K2HAt [Pnma, #62] by r2SCAN+rVV10 → heat of formation -0.88 eV per atom
DyPtSn [P-62m, #189] by r2SCAN → heat of formation -1.20 eV per atom
SrScAg2 [P4/mmm] by r2SCAN → heat of formation -0.21 eV per atom
molybdenum diphosphide [C2/m, #12] by r2SCAN → heat of formation -0.52 eV per atom
Sc2HfRu3 [P4/mmm, #123] by r2SCAN → heat of formation -0.69 eV per atom
LaPt4Ga2Al [R-3m, #166] by r2SCAN → heat of formation -1.00 eV per atom
Cu3ZnAl2 [Imma, #74] by r2SCAN → heat of formation -0.19 eV per atom
Hf2ZrSb [Cmcm, #63] by r2SCAN → heat of formation -0.46 eV per atom
Ti2Pd3Pt3 [P6_3/mmc, #194] by r2SCAN → heat of formation -0.83 eV per atom
HfCu4In [F-43m, #216] by r2SCAN → heat of formation -0.14 eV per atom
K4Pa3UN8 [R-3m, #166] by r2SCAN → heat of formation -1.37 eV per atom
K2NpI4Cl2 [C2/m, #12] by r2SCAN+rVV10 → heat of formation -1.69 eV per atom
Tl4SrZn3F12 [Im-3m, #229] by r2SCAN → heat of formation -2.55 eV per atom
Ca2RhPd [P4/mmm, #123] by r2SCAN → heat of formation -0.48 eV per atom
Mg6Pt5 [Cmmm] by r2SCAN → heat of formation -0.83 eV per atom
KAgHgBr5 [C2/c, #15] by r2SCAN+rVV10 → heat of formation -0.78 eV per atom